DFT results

Within r2SCAN meta-GGA, Cd1 Ga2 Hf1 O6 [#164] is found to have a formation enthalpy of -2.31 eV per atom.
Ag3 Cu1 [#187] was studied in HSE06 hybrid DFT (remark: doubtful: it includes the strain energy of another functional's geometry), where its formation enthalpy equals 0.07 eV per atom.
alpha-thorium tetrachloride was studied in OFR2 (remark: doubtful: it includes the strain energy of another functional's geometry), where its formation enthalpy equals -2.37 eV per atom. When ThCl4 (I41/a) is measured, the formation enthalpy is -1186.8 kJ/mol (tetragonal, 298 K).
Ba2 O8 Sn3 [#12] was studied in DFT (PBEsol), where its formation enthalpy equals -2.19 eV per atom.
Within r2SCAN meta-GGA, Br6 Cs1 Mn1 Sc1 [#149] is found to have a formation enthalpy of -1.89 eV per atom.
Within HSE06 hybrid DFT, Ca5 Pt2 [#15] (remark: doubtful: it includes the strain energy of another functional's geometry) is found to have a formation enthalpy of -0.71 eV per atom.
Within GAM, BaRu2Ge2 [Fddd] (remark: doubtful: it includes the strain energy of another functional's geometry) is found to have a formation enthalpy of -0.20 eV per atom.
Hf4Ni4Si5Ge3 [Cm] was studied in r2SCAN meta-GGA, where its formation enthalpy equals -0.53 eV per atom.
Within MACE-MPA-0 (machine-learned potential), La5 O12 Si2 [#12] is found to have a formation enthalpy of -3.28 eV per atom.
Within SOGGA, Cu8 Hg1 Mg1 P4 [#12] (remark: doubtful: it includes the strain energy of another functional's geometry) is found to have a formation enthalpy of -0.07 eV per atom.
In1 Nb2 Rh2 Sb1 [#122] was studied in DFT (PBEsol), where its formation enthalpy equals -0.43 eV per atom.
Within vdW-DF3-opt2, Se5 Ta2 [#59] (remark: doubtful: it includes the strain energy of another functional's geometry) is found to have a formation enthalpy of -0.38 eV per atom.